Computed values

CoRuV<sub>2</sub>Ge<sub>2</sub> (space group Pmn2<sub>1</sub>) | PBEsol | ρ 8.467 g/cc | mean NN distance 2.423 Å | lattice constant a 3.780 Å | unit cell dimension b 5.976 Å | c 7.069 Å | Ru-site bond length averaged over the 12 nearest neighbours 2.650 Å
SnPb2SeTe2 (space group P3m1) | rev-vdW-DF2 | ρ 7.500 g/cc | mean NN distance 3.143 Å | lattice constant a 4.489 Å | c 11.00 Å | average Pb-site bond length (first coordination sphere) 3.194 Å
AgHf<sub>2</sub> (space group I4/mmm) | PBEsol | ρ 12.97 g/cc | mean NN distance 2.967 Å | lattice constant a 3.178 Å | c 11.78 Å | Ag-site bond length averaged over the 12 nearest neighbours 3.037 Å
NbTaLi<sub>2</sub>O<sub>6</sub> (space group R3), ordered R3 structure with 54% unlike-atom pairs | PBEsol | ρ 5.308 g/cc | mean NN distance 1.924 Å
B2 RuAl (space group Pm-3m), -2.4% uniaxial strain along [110] | PBE | ρ 7.931 g/cc | mean NN distance 2.569 Å | shortest Ru–neighbor distance in the first coordination shell 2.569 Å | longest Ru bond length in the first coordination shell 2.616 Å | strain averaged over the two transverse directions 0.678 %; vs observed: unstrained RuAl (B2, Pm-3m): density = 7.95 g/cm³
Ga2TeSe (space group R3m) | PBE+D3(BJ) | ρ 5.296 g/cc | mean NN distance 2.518 Å | lattice constant a 3.940 Å | c 24.21 Å | Ga-site bond length averaged over the 4 nearest neighbours 2.552 Å
Bi<sub>2</sub>SeTe<sub>2</sub> (space group Cm) | PBE+D3(BJ) | ρ 8.102 g/cc | mean NN distance 2.923 Å | lattice constant a 15.35 Å | unit cell dimension b 4.223 Å | c 9.534 Å | lattice parameter β (conventional cell) 93.70 deg; vs observed: Bi2SeTe2 (kawazulite, R-3m): density = 7.5 g/cm³
Hf3SiO8 (space group C2/m) | PBE | ρ 8.371 g/cc | mean NN distance 1.926 Å | lattice constant a 9.285 Å | unit cell dimension b 6.228 Å | c 4.745 Å | lattice parameter β (conventional cell) 90.27 deg
PbGeSi<sub>14</sub> (space group P-42m) | PBEsol | ρ 3.297 g/cc | mean NN distance 2.381 Å | lattice constant a 5.533 Å | c 11.07 Å | Pb-site bond length averaged over the 4 nearest neighbours 2.577 Å
Pb<sub>3</sub>Si<sub>5</sub> (space group C222) | r2SCAN | ρ 7.152 g/cc | mean NN distance 2.630 Å | lattice constant a 3.148 Å | unit cell dimension b 6.678 Å | c 16.83 Å | Si-site bond length averaged over the 6 nearest neighbours 2.734 Å
FeCs<sub>2</sub>Cl<sub>4</sub> (space group I4/mmm) | PBEsol | ρ 3.758 g/cc | mean NN distance 2.741 Å | lattice constant a 4.960 Å | c 16.65 Å | Fe-site bond length averaged over the 6 nearest neighbours 2.469 Å
columbium (space group Fm-3m) | PBEsol | ρ 8.516 g/cc | mean NN distance 2.948 Å | lattice constant a 4.169 Å | Nb-site bond length averaged over the 12 nearest neighbours 2.948 Å; vs observed: Nb (bc cubic, Im-3m): density = 8.57 g/cm³ (293 K)
Mo2NbN3 (space group P-6) | r2SCAN | ρ 8.188 g/cc | mean NN distance 2.036 Å | lattice constant a 5.146 Å | c 2.891 Å | average Mo-site bond length (first coordination sphere) 2.093 Å
SnSi<sub>2</sub>GeS<sub>8</sub> (space group P2) | PBEsol | ρ 2.542 g/cc | mean NN distance 2.179 Å | lattice constant a 5.877 Å | unit cell dimension b 8.635 Å | c 6.488 Å | lattice parameter β (conventional cell) 90.31 deg
Al<sub>2</sub>YLaO<sub>6</sub> (space group P-3m1) | PBE | ρ 4.876 g/cc | mean NN distance 1.959 Å | lattice constant a 3.608 Å | c 11.41 Å | Y-site bond length averaged over the 6 nearest neighbours 2.297 Å
Sn2S3Se (space group P2/m) | PBE+D3(BJ) | ρ 4.924 g/cc | mean NN distance 2.603 Å | lattice constant a 6.412 Å | unit cell dimension b 3.708 Å | c 11.70 Å | lattice parameter β (conventional cell) 90.28 deg
B2 InPd, ε<sub>biax</sub> = +2% in the (001) plane | PBE | ρ 10.05 g/cc | mean NN distance 2.876 Å | shortest In–neighbor distance in the first coordination shell 2.876 Å | longest In bond length in the first coordination shell 2.876 Å | strain perpendicular to the (001) plane -2.686 %
Al<sub>2</sub>TiLaO<sub>6</sub> (space group I-42m) | PBE | ρ 5.441 g/cc | mean NN distance 1.987 Å | lattice constant a 5.223 Å | c 7.533 Å | Ti-site bond length averaged over the 4 nearest neighbours 2.135 Å
MgCs<sub>2</sub>AsI (space group Ima2) | LDA | ρ 4.101 g/cc | mean NN distance 3.032 Å | lattice constant a 6.938 Å | unit cell dimension b 14.79 Å | c 7.766 Å | Mg-site bond length averaged over the 2 nearest neighbours 2.523 Å
ZnCd<sub>3</sub>O<sub>4</sub> (space group Imm2) | PBE | ρ 6.444 g/cc | mean NN distance 2.179 Å | lattice constant a 3.817 Å | unit cell dimension b 9.518 Å | c 6.619 Å | Cd-site bond length averaged over the 5 nearest neighbours 2.312 Å
Ga<sub>3</sub>InB<sub>2</sub>N<sub>6</sub> (space group P3m1) | PBEsol | ρ 5.860 g/cc | mean NN distance 1.776 Å | lattice constant a 3.042 Å | c 15.20 Å | B-site bond length averaged over the 4 nearest neighbours 1.750 Å
SnGe<sub>2</sub>S<sub>3</sub> (space group Cm) | PBEsol | ρ 4.762 g/cc | mean NN distance 2.568 Å | lattice constant a 12.84 Å | unit cell dimension b 3.858 Å | c 5.548 Å | lattice parameter β (conventional cell) 113.9 deg
rutile titanium(IV) oxide | PBE | ρ 4.135 g/cc | mean NN distance 1.962 Å | lattice constant a 4.648 Å | c 2.970 Å | min. NN distance for Ti 1.962 Å; vs observed: density = 4.25 g/cm³ (rutile, from X-ray cell), a = 4.59 Å (tP6)
WTa3SSe7 (space group P3m1) | rev-vdW-DF2 | ρ 8.463 g/cc | mean NN distance 2.569 Å | lattice constant a 3.395 Å | c 25.79 Å | Ta-site bond length averaged over the 6 nearest neighbours 2.578 Å